Formula  Symmetry  Case  Functional  Remark  A_iso(⁶⁹Ga) [MHz]  ⁶⁹Ga anisotropic hyperfine parameter b (A∥ = a + 2b) [MHz]
wurtzite gallium nitride  P63mc, #186  F–vacancy complex (F_i–V_Ga), charge +1, spin 3/2, about C3v symmetry, nucleus: Ga with 4 N at 1.94 to 1.96 Å, 4.71 Å from the atom with the most spin, mean of 6 alike  PBEsol on HSE06 geometries  a state with opposed spins is lower; the ground state is unsure; the isotropic part lacks core polarization  1.54  0.94